We ran rev-vdW-DF2//r2SCAN+rVV10 on the etch step (*Ge)(*Si)(*SiH)Ge(OH) + H2O(g) → (*Ge)(*SiH)Ge(OH)2 + *SiH (H2O breaking the Ge-Si back bond) on Si0.5Ge0.5(100)-(2×1), with one H on each dimer atom (at the Ge that starts bonded to O at 1.81, Si at 2.40, Si at 2.48 and Ge at 2.45 Å, whose 2.40 Å bond breaks, 1.22 nm² cell) (remark: r2SCAN+rVV10 missed its lab check on barriers; one random arrangement of the alloy) and found that its activation barrier (from the adsorbed state) is 1.73 eV, its transition-state energy (relative to the separated reactants) is 1.27 eV and its reverse barrier is 1.00 eV. When the reaction O-H* + Ni(iPr-amd)2 → O-Ni(iPr-amd)* + HiPr-amd (first ligand exchange; iPr-amd = N,N'-diisopropylacetamidinato) on low-cristobalite SiO2(101) with 4.9 single silanol groups per square nanometre (surface supercell of 1.63 nm²) is calculated with r2SCAN+rVV10 (remark: the saddle covers only part of the step), the Bader charge of the reacting Ni atom at the transition state is 0.94 e.